DFT results

triclinic Hf4SSe4Te3 (P1), neutral Hf vacancy (next to 2 S and 4 Se), vs. pure elements, 24 atoms/cell by rVV10 (remark: doubtful: it relaxed to a cell whose proportions differ from the given one's by over 8%) -> formation energy 5.94 eV
orthorhombic strontium calcium iron oxide Sr3CaFe4O12 (Amm2), neutral O vacancy (site 5 of 5), vs. pure elements, 40 atoms/cell by r2SCAN+rVV10 (remark: doubtful: it includes the strain energy of another functional's geometry) -> formation energy 1.93 eV
rhombohedral cesium rhodium selenide CsRhSe2 (R3m), neutral Se vacancy (site 1 of 2), vs. pure elements, 28 atoms/cell by MACE-MPA-0 (machine-learned potential) -> formation energy 2.23 eV
orthorhombic In2NAs (Pmc21), neutral In vacancy (site 2 of 2), vs. pure elements, 32 atoms/cell by HSE06 (remark: doubtful: it includes the strain energy of another functional's geometry) -> formation energy 3.66 eV
CaLa3Se4 (Cmmm), neutral Se vacancy (next to 1 Ca and 5 La), 32-atom cell, from the pure elements by PET-OMat-S (machine-learned potential) -> formation energy 4.57 eV
orthorhombic NiO2F (C2221), neutral O self-interstitial, vs. pure elements, 32 atoms/cell by PBEsol (remark: doubtful: the cells may be in different spin or electronic states, so their differences needn't come from the stated change) -> formation energy 2.02 eV
triclinic Nb4W3 intermetallic (P1), neutral Nb vacancy (site 2 of 4), 35-atom supercell, W-rich conditions by PBEsol (remark: doubtful: it relaxed to a cell whose proportions differ from the given one's by over 8%) -> formation energy 4.14 eV
orthorhombic titanium iridium silicide Ti3Ir2Si3 (Cmcm), neutral Ti vacancy (10-fold site), vs. pure elements, 48 atoms/cell by optB88-vdW (remark: doubtful: it includes the strain energy of another functional's geometry) -> formation energy 2.98 eV
tetragonal palladium zinc phosphide Pd8Zn2P (P4/mmm), neutral antisite Pd on the Zn sublattice, vs. pure elements, 44 atoms/cell by HSE06 (remark: doubtful: it includes the strain energy of another functional's geometry) -> formation energy 1.33 eV
orthorhombic tungsten molybdenum vanadium selenide WMo2VSe8 (Pmm2), neutral W self-interstitial, vs. pure elements, 24 atoms/cell by MS-PBEl (remark: doubtful: it includes the strain energy of another functional's geometry) -> formation energy 4.38 eV
CsC (P31m), neutral Cs vacancy (site 1 of 2), 36-atom cell, C-rich by PBEsol -> formation energy 3.12 eV
triclinic silver orthoarsenate (P-1), neutral As self-interstitial, vs. pure elements, 32 atoms/cell by HSE06 (remark: doubtful: it includes the strain energy of another functional's geometry) -> formation energy 2.69 eV
orthorhombic indium gallium aluminum arsenide In3Ga4AlAs8 (Amm2), neutral interstitial H atom, vs. pure elements, 32 atoms/cell by r2SCAN (remark: doubtful) -> formation energy 1.70 eV
monoclinic NbTi3C2N2 (Pm), neutral Ti vacancy (site 2 of 4), vs. pure elements, 32 atoms/cell by r2SCAN -> formation energy 4.40 eV
hexagonal molybdenum chromium nitride Mo3Cr2N5 (P-6m2), neutral interstitial C atom, vs. pure elements, 40 atoms/cell by PBEsol -> formation energy 4.25 eV
cubic NiAu7 intermetallic (Fm-3m), neutral Au vacancy (next to 12 Au), 32-atom supercell, Ni-rich conditions by rMS-RPBEl (remark: doubtful: it includes the strain energy of another functional's geometry) -> formation energy 0.51 eV